Calculated properties

| Crystal | Symmetry | System | Functional | Calculated band gap [eV] |
|---|---|---|---|---|
| Ti₆P₃Se₄S₂ | C2/m | same cell size and shape as Hf₆P₃Se₄S₂ | BEEF-vdW | 0.00 |
| PtCuGaZn | F-43m | - | DFT-HSE06 | 0.00 |